DFT results

In₂AsSb (110) in I4̄2d, film 6.7 angstroms in thickness; HSE06 (remark: doubtful: it includes the strain energy of another functional's geometry); γ_surf: 0.50 J/m^2
CsBi2F7, (100) film, about 7 Å thick (on the ordered crystal's own axes); HSE06; calculated bandgap: 5.08 eV
SnAg₂ (100) in I4/mmm, film 5.5 angstroms in thickness; HISS+SOC; density of states N(E) averaged over approximately E_F ± 0.2 eV: 0.230 states/eV per atom
Ti₄SiBi₂ (101) in I4/mcm, film 6.6 angstroms in thickness; r²SCAN; γ_surf: 1.47 J/m^2